DFT results

AlN in F-43m, B_Al at the ISF on the (111) plane, q = 0 by r2SCAN (VASP) => QTAIM charge of B in the site adjacent to the fault plane 2.2 e, minimum B–N separation for the site nearest the fault plane 1.647 Å, off-site shift Δr(B) at the site closest to the fault 0.03 Å, Bader charge of B far from the fault 2.2 e, minimum B–N distance far from the fault plane 1.681 Å, B off-site displacement (far from the fault plane) 0.00 Å
bare Mo(110), B atom (bonded to 3 F, and to 3 Mo of the surface) of intact adsorbed BF3, coverage 0.89 per nm² by r2SCAN on r2SCAN+rVV10 geometries => net Bader charge of the boron atom in the ground state 1.69 e, B Bader charge (core-hole state, incl. hole charge) 1.35 e, screening electrons gained by the adsorbate with the core hole (Bader count, which overstates charge transfer) 0.81
α-quartz SiO2 in P3221, B on Si's site next to a vacancy of O, charge +1, atom: B with 3 O at 1.35 to 1.37 Å, part of the defect by r²SCAN => net Bader charge on B in the ground state 2.39 e
c-BN, O_{N} defect, charge +1, atom: B with 3 N at 1.53 Å and 1 O at 1.65 Å, 1.6 Å from the defect by r²SCAN => net Bader charge on B in the ground state 2.23 e, Δq_Bader(B) relative to the pristine bulk 0.04 e
Ti in P6_3/mmc, B bound to a monovacancy, nearest neighbors of B: 12 Ti by r²SCAN => Bader charge on B -1.74 e, B Bader volume 18.4 Å³
Ge in P6_3/mmc, B substituting for Ge at the I3-type (T2) stacking fault on the (0001) plane, q = -1 by r2SCAN (VASP) => QTAIM charge of B in the site adjacent to the fault plane -0.3 e, minimum B–Ge separation for the site nearest the fault plane 2.146 Å, off-site shift Δr(B) at the site closest to the fault 0.01 Å, Bader charge of B far from the fault -0.3 e, minimum B–Ge distance far from the fault plane 2.147 Å, B off-site displacement (far from the fault plane) 0.01 Å
amorphous Ru50Ta50 with one Ru atom replaced by B, averaged over the different sites by r²SCAN (remark: a learned potential made the glass) => Bader charge on the B atom -0.67 e, Bader volume of B 10.4 Å³, atomic magnetic moment of B 0.0 μ_B, shortest B–X distance (X = any atom) 2.23 Å
(2×2)-O_hcp/Ru(0001) at θ_O = 0.25, B atom (bonded to 3 Cl, and to Ru of the surface) of intact adsorbed BCl3, adsorbed at a surface density of 0.99 × 10¹⁴ per cm² by r2SCAN on r2SCAN+rVV10 geometries (remark: at best metastable, as a reacted form is lower) => net Bader charge of the boron atom in the ground state 1.44 e, B Bader charge (core-hole state, incl. hole charge) 0.26 e, screening electrons gained by the adsorbate with the core hole (Bader count, which overstates charge transfer) 0.98
SiC in P63mc, B on C's site at the single Shockley stacking fault (4,2) on (0001), 6H polytype, Zhdanov numbers counted towards the Si face, charge -1 by r²SCAN => QTAIM charge of B in the site adjacent to the fault plane -2.93 e, d_min(B–X) at the site nearest the fault plane, X = any neighboring atom 1.908 Å, Bader charge of B far from the fault -2.93 e, nearest-neighbor distance of B far from the fault 1.908 Å
InN in P6_3mc, B substituting for In at the I1 intrinsic stacking fault on (0001), q = 0 by r²SCAN => QTAIM charge of B in the site adjacent to the fault plane 2.15 e, d_min(B–X) at the site nearest the fault plane, X = any neighboring atom 1.674 Å, Bader charge of B far from the fault 2.22 e, nearest-neighbor distance of B far from the fault 1.545 Å, relaxation volume Ω_rel in the bulk-like region distant from the fault -18.8 Å³
hydroxylated α-Al2O3(0001) surface with 15.3 bridging OH groups per nm², B atom (in BCl; bonded to Cl, and to 2 O of the surface) of the adsorbed product of the step O-H* + O-BCl2* → (O)2BCl* + HCl (earlier: BCl3 binds at O-H and loses Cl as HCl), adsorbed at a surface density of 0.73 × 10¹⁴ per cm² by r2SCAN on r2SCAN+rVV10 geometries (remark: the product may have lower forms) => net Bader charge of the boron atom in the ground state 2.28 e, B Bader charge (core-hole state, incl. hole charge) 1.66 e, screening electrons gained by the adsorbate with the core hole (Bader count, which overstates charge transfer) 0.93
alpha-GaN, B_{Ga}-F_{N} pair, charge 0, atom: B with 1 F at 1.44 Å and 3 N at 1.61 Å, part of the defect by r²SCAN => net Bader charge on B in the ground state 2.26 e